Simulation summary

r2SCAN predicts that a monoclinic C2H7B7P2ICl(1 0 0) slab in P21/c has a surface energy γ of 0.0 J m-2.

r2SCAN predicts that the (01-12) facet of rhombohedral Rh2O3 (rhodium oxide) in R-3c has a surface energy γ of 1.6 J m-2.

r2SCAN gives a trigonal Mn-Fe compound Mn2Fe7(02-23) slab in P-3m1 a surface energy γ of 2.0 J m-2.

r2SCAN gives a tetragonal Hf3SiO8(1 1 2) slab in I-42m a surface energy γ of 1.7 J m-2.

r2SCAN predicts that the (2 0 1) facet of cubic CrGe (chromium germanide) in P213 has a surface energy γ of 1.1 J m-2.

r2SCAN gives the (11-2) surface of BaTi(PO4)2 in C2/m a surface energy γ of 0.6 J m-2.

r2SCAN gives the (102) surface of MgSiAsP in I212121 a surface energy γ of 0.8 J m-2.

r2SCAN gives the (10-11) facet of trigonal ZnHfN2 (zinc hafnium nitride) in P3m1 (remark: may be polar) a surface energy γ of 1.7 J m-2.